VIn₃O₄Cl₄ (space group Fmm2) by rev-vdW-DF2+U (remark: doubtful) => directionally averaged hole effective mass (harmonic mean) 3.159 m₀
wolframite-type ScNbO₄ (space group P2/c), under uniaxial strain of -2% in the [001] direction by HISS => mean atomic volume 11.4 Å^3/atom
YZrGe (space group P4/nmm) by vdW-DF3-opt2 => formation energy from the elements -0.77 eV/atom
Ag2ZnSnS4 (space group I-42m) by PET-OMAD-S (machine-learned potential) (remark: without LO-TO splitting) => highest phonon wavenumber at q = 0 (without LO–TO splitting) 329 cm-1
ordered Cd₀.₇₅Zn₀.₂₅O (space group Pm) by r2SCAN => a 5.603 Å, lattice parameter b 3.491 Å, lattice parameter c 6.149 Å, density 6.442 g/cm^3, mean distance to the closest neighbouring atom 2.078 Å, conventional unit cell angle β 90.40 deg
Mn₂FeC₆As₆ (space group P3̄1m) by HSE06 => formation energy from the elements 1.29 eV/atom
ScCuPtSn (space group F4̄3m) by PET-MAD-S 1.6 (machine-learned potential) => lowest optical-branch frequency at the BZ center (negative for an imaginary mode) 73.24 cm-1
RhPt5 (space group P2/m) by LDA => calculated energy band gap 0.00 eV
Rb2CaCl2I2 (space group I4/mmm) by PBEsol => lowest optical-branch frequency at the BZ center (negative for an imaginary mode) 30.59 cm-1, ε∞ (isotropic average) 3.036, directionally averaged long-wavelength refractive index 1.742, birefringence n∥ − n⊥ relative to the optic axis 0.041
Nb (space group Fddd), under an applied pressure of 6 GPa by PBEsol (remark: without LO-TO splitting) => highest phonon wavenumber at q = 0 (without LO–TO splitting) 244 cm-1
RbNaZnO₂ (space group I4mm) by LDA (remark: doubtful) => directionally averaged hole effective mass (harmonic mean) 1.640 m₀
ordered ZrBr₂.₅Cl₀.₅ (space group Amm2) by rVV10 => incompressibility 14 GPa
ZrAuGe (space group P-6m2) by PET-OMAD-S (machine-learned potential) => G_Hill 46.38 GPa, Hill Young's modulus EH 124.7 GPa, elastic constant C11 220.3 GPa, elastic constant C12 149.3 GPa, elastic constant C13 96.16 GPa, elastic constant C33 141.8 GPa
ordered In₀.₂Ga₀.₈N (space group R3m) by PBEsol => conduction-band effective mass 0.11 m₀
Co3Nb2O8 (space group P-1) by HSE12s => net magnetic moment μ 0.69 μ_B/atom
Nb₅Pt (space group C2/m) by MS-PBEl => formation energy from the elements -0.28 eV/atom
Be2CdZnSe4 (space group R3m) by LDA => mean atomic volume 20.3 Å^3/atom
RbAgH₂I₄ (space group I222) by vdW-DF3-opt2 (remark: without LO-TO splitting) => highest phonon wavenumber at q = 0 (without LO–TO splitting) 744 cm-1
Na₂H₂ClF₃ (space group Pm), (001) biaxial strain, ε = +3% by MACE-MPA-0 (machine-learned potential) => mean atomic volume 15.8 Å^3/atom
Si₂Sb₂Te₅Se (space group P1) by MACE-MPA-0+D3(BJ) (machine-learned potential) => formation energy from the elements -0.13 eV/atom
ordered In₁.₅Al₀.₅Se₃ (space group R3) by MACE-MPA-0 (machine-learned potential) => mean atomic volume 24.9 Å^3/atom
Mg4ZrAg (space group P4/mmm) by HSE06 => incompressibility 55 GPa
AgCuSb (space group F4̄3m), (001) biaxial strain, ε = -4.5% by BEEF-vdW (remark: doubtful) => E_strained − E_unstrained 19.06 meV per atom
TiZr₅C₃ (space group R3) by HSE06 => calculated energy band gap 0.00 eV
TeCl (space group C2/m) by PET-MAD-S 1.6+D3(BJ) (machine-learned potential) => maximum zone-centre phonon frequency ω_max of the modelled cell 301.1 cm-1
Zr₂InN MAX phase, under uniaxial strain of +1.5% in the [0001] direction by HSE06 => mean atomic volume 17.4 Å^3/atom
Ta4SiC2As (space group P-6m2) by PBEsol => average DOS within approximately ±0.2 eV of the Fermi level 0.283 states/eV per atom, G_Hill 135.8 GPa, Hill Young's modulus EH 342.5 GPa, elastic constant C11 362.1 GPa, elastic constant C12 146.2 GPa, elastic constant C13 189.4 GPa
KNaZrCl6 (space group I-4) by MS-PBEl (remark: doubtful: it relaxed to a cell whose proportions differ from the given one's by over 8%) => formation energy from the elements -1.90 eV/atom
Sr₂CN₂F₂ (space group P3̄m1), under uniaxial strain of -1% in the [11̄00] direction by HSE06 => a 4.016 Å, lattice parameter c 8.384 Å, density 3.568 g/cm^3, mean distance to the closest neighbouring atom 1.947 Å, shortest Sr–neighbor distance in the first coordination shell 2.488 Å, longest center-to-vertex distance in the Sr coordination polyhedron 2.647 Å
rhombohedral Al4C3 (space group R-3m), +2.25% shear strain between [1-100] and [0001] by M08-HX => calculated lowest direct bandgap 5.344 eV
Zr3TiN4O2 (space group Amm2) by HSE06 => calculated energy band gap 2.31 eV
Ta₂ZrC₂Si (space group I4mm) by PBEsol => average DOS within approximately ±0.2 eV of the Fermi level 0.324 states/eV per atom